Simulation summary

monoclinic Pu₃Tl₂LiO₁₂ (C2/m); r2SCAN+U; ⟨q_Bader⟩(Li): 0.92 e; ⟨q_Bader⟩(Tl): 0.86 e; ⟨q_Bader⟩(Pu): 2.81 e; ⟨q_Bader⟩(O): -0.92 e
trigonal ZnPd₂Y₃ (P-3m1); DFT-r2SCAN; ⟨q_Bader⟩(Y): 1.60 e; ⟨q_Bader⟩(Pd): -1.81 e; ⟨q_Bader⟩(Zn): -1.18 e